Calculated properties

BiAuCa₂ (Fm3̄m) | PBEsol | incompressibility: 48 GPa
B2 ZnSc | PBEsol | incompressibility: 83 GPa
Rb₃Cs₅Te₄ (Pm) | PBEsol | incompressibility: 11 GPa
MgSrCs₂Br₆ (Fm3̄m) | MACE-MPA-0 (machine-learned potential) | incompressibility: 20 GPa
Ta8Pd (I4/mmm) | PET-MAD-S 1.6 (machine-learned potential) | incompressibility: 158 GPa
RhRu₃ (Pm3̄m) | r2SCAN | incompressibility: 324 GPa
InMg₂Sr (F4̄3m) | PBEsol | incompressibility: 34 GPa
Al₃InAsSb₃ (P3m1) | PET-MAD-S 1.6 (machine-learned potential) | incompressibility: 53 GPa
trigonal potassium hexahydridosilicate | PET-OMat-S+D3(BJ) (machine-learned potential) | incompressibility: 24 GPa
Pb3Si4Ge (Pm) | PBEsol | incompressibility: 52 GPa
CuCo₃Ta₂ (R3̄m) | r2SCAN (remark: doubtful: the cells may be in different spin or electronic states, so their differences needn't come from the stated change) | incompressibility: 254 GPa
Al₂Ga₂InSb₅ (I4̄m2) | PBEsol | incompressibility: 50 GPa
AgSrO₂ (Cmmm) | MACE-MPA-0 (machine-learned potential) | incompressibility: 79 GPa
Ga₂AlIn₃P₆ (C2/m) | r2SCAN | incompressibility: 91 GPa
LiC₂N₃ (Cmcm) | rVV10 | incompressibility: 35 GPa
Al₂GaB₂P₅ (R3m) | PET-OMat-S (machine-learned potential) | incompressibility: 99 GPa
K₂Cs₂OAt₂ (I4/mmm) | HSE06 | incompressibility: 10 GPa
Li2AgAl3Te6 (P31m) | PET-OMAD-S (machine-learned potential) | incompressibility: 42 GPa
barium aluminum tantalate (P4/mmm) | r2SCAN | incompressibility: 174 GPa
Zn₂AuMg (P4/mmm) | SevenNet-0 (machine-learned potential) | incompressibility: 72 GPa
In₃NP₂ (Imm2) | PET-OMAD-S (machine-learned potential) | incompressibility: 80 GPa
La2Zn2I (P-6m2) | PBEsol | incompressibility: 52 GPa
SnCoFe₂ (F4̄3m) | BEEF-vdW | incompressibility: 148 GPa
Ni₂LaPO (Cmcm) | PBEsol | incompressibility: 162 GPa
Li₆OTe₂ (P3̄m1) | PET-OMat-S (machine-learned potential) | incompressibility: 32 GPa
Cu₃La₂Ge (Pmm2) | PBEsol | incompressibility: 78 GPa
SnBa₆GeO₂ (Fm3̄m) | PBEsol | incompressibility: 42 GPa
Al₂W₂S₅O₃ (P1) | PBEsol | incompressibility: 115 GPa
zinc-blende beryllium selenide (F4̄3m) | PET-OMAD-S (machine-learned potential) | incompressibility: 76 GPa; vs experimental value: bulk modulus = 92.2 GPa
TiWC₂ (P31m) | PET-OMat-S (machine-learned potential) | incompressibility: 236 GPa
Sn₃CaSe₄ (Pm3̄m) | r2SCAN | incompressibility: 54 GPa
Zn₃Pd₂NiSc₆ (Cmmm) | HSE06 | incompressibility: 94 GPa